Calculated properties

compound & space group & system & measured & theory & remark & result \\
\hline
TiN & Fm-3m & on the lattice of InN & unstrained TiN (cubic, Fm-3m): shear modulus 192 GPa; unstrained TiN (rock-salt, Fm-3m): Young's modulus 466 GPa & WC & - & near-Fermi-level density of states (DOS, window half-width ≈ 0.2 eV) 0.643 states/eV per atom; average Fermi velocity 5.080 10⁵ m/s; G$_{VRH}$ 48.63 GPa; aggregate Young's modulus Y (VRH) 109.8 GPa; stiffness matrix element C11 63.60 GPa; stiffness matrix element C12 42.14 GPa \\
HfTa2Nb2C5 & Imm2 & +2% biaxial strain in the (001) plane & - & PBE & - & near-Fermi-level density of states (DOS, window half-width ≈ 0.2 eV) 0.310 states/eV per atom; strain energy 16.93 meV/atom; average of the two in-plane principal stresses (tension taken as positive) 11.82 GPa \\
Zr$_2$FeCu$_3$ & R-3m & - & - & WC & doubtful & near-Fermi-level density of states (DOS, window half-width ≈ 0.2 eV) 0.893 states/eV per atom \\
TaWN$_2$ & Imm2 & - & - & LAK & - & near-Fermi-level density of states (DOS, window half-width ≈ 0.2 eV) 0.343 states/eV per atom; average Fermi velocity 5.416 10⁵ m/s \\
Ti$_3$V$_2$CN$_4$ & R-3m & +2.4% uniaxial strain along [11-20], other dimensions held & - & PBEsol & - & near-Fermi-level density of states (DOS, window half-width ≈ 0.2 eV) 0.493 states/eV per atom \\
NbZr$_2$CN$_2$ & I4mm & - & - & PBE & - & near-Fermi-level density of states (DOS, window half-width ≈ 0.2 eV) 0.315 states/eV per atom; Drude plasma energy ħω_p averaged over directions 6.406 eV; unscreened plasma energy in the basal plane 7.404 eV; intraband plasma energy for polarisation parallel to the c axis 3.667 eV; direction-averaged ρλ 9.185 10⁻¹⁶ Ω m²; (ρλ)_ab 7.075 10⁻¹⁶ Ω m² \\
Pd$_5$NiGe$_3$ & Amm2 & -2.4% biaxial strain in the (001) plane, other dimensions held & - & PBEsol & - & near-Fermi-level density of states (DOS, window half-width ≈ 0.2 eV) 0.221 states/eV per atom; strain energy 21.62 meV/atom; average of the two in-plane principal stresses (tension taken as positive) -10.69 GPa \\
Ir$_2$GeSi$_2$ & I4/mmm & - & - & r2SCAN & - & near-Fermi-level density of states (DOS, window half-width ≈ 0.2 eV) 0.351 states/eV per atom \\